First-principles data

formula & symmetry & case & functional & result \\
\hline
In(SeO3)F & P-1 & temperature: 300 K & r2SCAN meta-GGA & median mean free path Λ of thermal energy carriers 15 nm; median vg (heat carriers) 2.2 km s⁻¹; median heat-carrier lifetime 6.0 ps \\
γ-SeO2 & - & - & r²SCAN+rVV10 & vibrational free energy F_vib at T = 50 K 67 meV atom⁻¹; vibrational free energy F_vib at T = 100 K 64 meV atom⁻¹; vibrational free energy F_vib at T = 200 K 52 meV atom⁻¹; vibrational free energy F_vib at T = 298 K 32 meV atom⁻¹; vibrational free energy F_vib at T = 600 K -64 meV atom⁻¹; vibrational free energy F_vib at T = 1000 K -247 meV atom⁻¹ \\